We ran PET-OMat-S (machine-learned potential) on B2 AlRu (110) (8.4-Å-thick slab) and found that its γ_surf is 2.1 J/m2.
We ran PBE on the (101) surface of ZnZr2 (space group I4/mmm) (6.3 Å film) and found that its γ_surf is 1.6 J/m2.
We ran PBEsol on trirutile-type MgTa2O6 (001) (9.2-Å-thick slab) and found that its γ_surf is 2.1 J/m2.
We ran revPBE+SOC on the (11-20) surface plane of niccolite (NiAs) (5.5-Å-thick slab) (remark: doubtful: it includes the strain energy of another functional's geometry) and found that its γ_surf is 0.9 J/m2.
We ran PBEsol on VAu4 (110) (space group I4/m) (9.0-Å-thick slab) and found that its γ_surf is 1.4 J/m2.
We ran PBE on the (001) surface of Fe2Co3 (space group I4/mmm) (14.2 Å film) and found that its γ_surf is 2.3 J/m2.
When Au (001) (8.3-Å-thick slab) is calculated with rSCAN (remark: doubtful: it includes the strain energy of another functional's geometry), the γ_surf is 1.0 J/m2. In experiments on Au (fcc, Fm-3m), the mean surface energy is 1.4 J/m² (solid surface tension).
We ran MACE-MPA-0+D3(BJ) (machine-learned potential) on the (110) surface plane of thortveitite (Sc2Si2O7) (10.3-Å-thick slab) and found that its γ_surf is 1.1 J/m2.
We ran PET-OMat-S (machine-learned potential) on Cd2Zn3S3Se2 (11-20) (space group R3m) (3.9-Å-thick slab) and found that its γ_surf is 0.2 J/m2.
When Ta3Mo2 (010) (space group Fmmm) (9.2-Å-thick slab) is calculated with BLYP (remark: doubtful: it includes the strain energy of another functional's geometry), the γ_surf is 2.0 J/m2.
When the (10-10) surface of sudburyite (PdSb) (space group P63/mmc) (10.6 Å film) is calculated with PBE, the γ_surf is 0.7 J/m2.
When the (110) surface of SnSiO4 (space group I41/amd) (7.0 Å film) is calculated with PBE, the γ_surf is 0.9 J/m2.
We ran PBE on Mg3Zn2O5 (100) (space group C2/m) (8.7-Å-thick slab) and found that its γ_surf is 2.4 J/m2.
When alpha-ZrSi (001) (space group Pnma) (5.3-Å-thick slab) is calculated with MACE-MPA-0 (machine-learned potential), the γ_surf is 2.2 J/m2.
When FeCoSi4 (11-20) (space group R-3m) (3.8-Å-thick slab) is calculated with PBEsol (remark: doubtful), the γ_surf is 1.8 J/m2.
We ran PET-MAD-S 1.6 (machine-learned potential) on HfMoP (10-10) (space group P-62m) (18.0-Å-thick slab) and found that its γ_surf is 2.4 J/m2.
When Au2O3 (010) (space group Fdd2) (12.8-Å-thick slab) is calculated with SevenNet-l3i5 (machine-learned potential), the γ_surf is 0.8 J/m2.
We ran PBEsol on NiCu5 (010) (space group C2/m) (15.1-Å-thick slab) and found that its γ_surf is 1.9 J/m2.
We ran WC on SiGe2N4 (010) (space group P2_1/m) (7.6-Å-thick slab) (remark: doubtful: it includes the strain energy of another functional's geometry) and found that its γ_surf is 2.3 J/m2.
When the (110) surface of Rb2ClI (space group P4/mmm) (11.7 Å film) is calculated with PET-OMat-S+D3(BJ) (machine-learned potential), the γ_surf is 0.2 J/m2.
We ran LDA on InAlN2 (110) (space group I-42d) (6.6-Å-thick slab) (remark: doubtful: it includes the strain energy of another functional's geometry) and found that its γ_surf is 2.0 J/m2.
We ran PBE on hexagonal CdSe (11-20) (6.4-Å-thick slab) (remark: doubtful: it includes the strain energy of another functional's geometry) and found that its γ_surf is 0.3 J/m2.
When the (010) surface of TiIrSi2 (space group P21/m) (6.0 Å film) is calculated with PBE (remark: doubtful: it includes the strain energy of another functional's geometry), the γ_surf is 1.4 J/m2.
When FeCoMnNi (110) (space group P4mm) (8.2-Å-thick slab) is calculated with MEAM (force field), the γ_surf is 1.5 J/m2.